Simulation summary

- amorphous InGaZnO4 of low density (5.24 g/cm³), In atom (bonded to 4 O; to 6 O without the defect; 2.53 Å from the defect) at an O vacancy (charge +2; the missing O was bonded to 2 In and 2 Zn; nearest metals Zn at 2.3 Å, In at 2.5 Å, Zn at 3.1 Å, Ga at 3.3 Å and In at 3.3 Å): LAK on r2SCAN geometries (remark: such values missed their lab check, which had only other elements; a learned potential made the glass; the sign means little, as η is near 1) ¹¹⁵In C_Q 170 MHz